{"compound": "CuY₃C₄", "space_group": "Immm", "method": "GGA-PBE", "formation energy [eV/atom]": -0.20}
{"compound": "Nb₃Te₂", "space_group": "I4/mmm", "method": "r2SCAN+rVV10", "volumetric mass density [g/cc]": 7.86, "E_hull (compound itself excluded from the hull) [meV per atom]": -1, "atomization energy per atom [eV/atom]": 5.48, "N(E_F) [per eV per atom]": 0.51}
{"compound": "ThCoGa", "space_group": "P-62m", "method": "r²SCAN", "net magnetization [μ_B/atom]": 0.00}
{"compound": "MgLiPS₄", "space_group": "I-4", "method": "GGA-PBEsol", "net magnetization [μ_B/atom]": 0.00}
{"compound": "KLuInF7", "space_group": "Amm2", "method": "r²SCAN", "net magnetization [μ_B/atom]": 0.00}
{"compound": "K₂TeCl₄", "space_group": "I4/mmm", "method": "r²SCAN", "volume [Å^3/atom]": 31.3}
{"compound": "AsCl₃", "space_group": "P2₁2₁2₁", "method": "r2SCAN+rVV10", "volumetric mass density [g/cc]": 2.75, "E_hull (compound itself excluded from the hull) [meV per atom]": -297, "atomization energy per atom [eV/atom]": 2.65}
{"compound": "ScMo2AlC2", "space_group": "P63/mmc", "method": "r²SCAN", "volumetric mass density [g/cc]": 6.26, "E_hull (compound itself excluded from the hull) [meV per atom]": 3, "atomization energy per atom [eV/atom]": 6.12, "N(E_F) [per eV per atom]": 0.51}
{"compound": "GaSiTe", "space_group": "R-3m", "method": "r2SCAN+rVV10", "calculated min. direct gap [eV]": 1.25}
{"compound": "Pm₂GeBr₂", "space_group": "R-3m", "method": "vdW-DF3-opt2", "remark": "4f levels left out", "calculated band-gap energy [eV]": 0.06}
{"compound": "LiZnGa", "space_group": "Pnma", "method": "r²SCAN", "net magnetization [μ_B/atom]": 0.00}
{"compound": "MoTcRh2", "space_group": "I4/mmm", "method": "r²SCAN", "calculated band-gap energy [eV]": 0.00}